With DFT (PBEsol), we obtain for the (010) surface of orthorhombic BaRh2In5 (Immm) (19.5 Å film) a density of states within about 0.2 eV of the Fermi energy of 0.538 states/eV per atom.
With r2SCAN+rVV10, we obtain for substitutional nickel on the aluminum site in tetragonal AgZn2AlSe4 (I-42m) (1 in 5) a calculated E_LUMO − E_HOMO of 0.316 eV.
Measurements on InGaO3 (β-Ga2O3 type, C2/m) find a band gap of 3.3 eV (approximate). With HSE06 hybrid DFT, we obtain for hexagonal InGaO3 (P6_3/mmc) a calculated largest Eg near the Fermi energy of 3.246 eV and a calculated E_LUMO − E_HOMO of 3.246 eV.
With HISS, we obtain for monoclinic Hf4SSe7 (Pm) a calculated largest Eg near the Fermi energy of 1.484 eV and a calculated E_LUMO − E_HOMO of 1.484 eV.